DFT results

* InTe [R3m], sheet, 2 layers: r²SCAN+D3(BJ) (remark: doubtful) EA 3.95 eV
* La5Y3O8H8 [P-4m2]: DFT-PBE mean atomic volume 14.5 Å³/atom
* Sn4GeSeTe4 [R3m], (11-20) surface, 8.8 Å film: DFT-PBE valence band maximum below the vacuum level 4.61 eV
* HfTiSi2 [P21/m]: DFT-PBE N(E) within ~0.2 eV of EF 0.289 states/eV per atom
* (11-20)-oriented BaLu2Zr surface [P-6m2], 6.9 Å thick film: DFT-PBEsol N(E) within ~0.2 eV of EF 1.437 states/eV per atom
* C (carbon) [Fd-3m], (1 1 1) surface plane, d_slab = 6.2 Å, hydrogen termination: HSE06@PBE valence band maximum below the vacuum level 4.43 eV
* HfZr3Si4S4 [I4mm]: DFT-PBEsol vt (polycrystal) 3.990 km/s, Debye temperature from elastic constants 516.9 K
* Ag [Fm-3m]: revPBE N(E) within ~0.2 eV of EF 0.281 states/eV per atom, avg. Fermi velocity vF 13.79 10⁵ m/s
* Hf2S2SeTe [P3m1], Lu substituting for Hf (6-fold site), 1 in 8: optB88-vdW (remark: doubtful: it includes the strain energy of another functional's geometry) ΔE_sub -0.27 eV
* Si3C [R3m], As substitutional on Si (AsSi) (next to 3 C), 1 out of 21: DFT-PBEsol ΔE_sub 1.33 eV
* In2BiTe3, (10-10) film, around 8 Å thick, {211} surface in the parent cubic setting, substitutional Ga on the outermost In sites: DFT-PBEsol mean distance to the closest neighbouring atom 2.926 Å, separation of the outermost nuclei along the surface normal 6.114 Å, nearest-neighbour separation between a substitutional atom and the host film 2.857 Å
* Ge5SiN8 [Pm], Bi substituting for Ge (site 1 of 5), 1 in 10: LAK net spin magnetisation per cell 0.990 μB, maximum spin magnetic moment on a single atom 0.220 μB
* Nb3CN2 [P6322]: WC (remark: doubtful: it includes the strain energy of another functional's geometry) mixing energy relative to NbN and NbC in the P63/mmc structure -20.19 meV atom⁻¹
* GaAl2PAs2 [P3m1], neutral antisite Al on the P sublattice (AlP), vs. pure elements, 24 atoms/cell: DFT-PBEsol (remark: doubtful) energy of formation 3.76 eV
* MnGe (manganese monogermanide) [P213], (0 0 1) surface plane, 7.0 Å thick film: MACE-MPA-0 (machine-learned potential) surface energy 1.22 J/m²
* (11-20)-oriented Ge3C surface [R3m], 5.4 Å thick film: DFT (LDA) surface energy 0.91 J/m²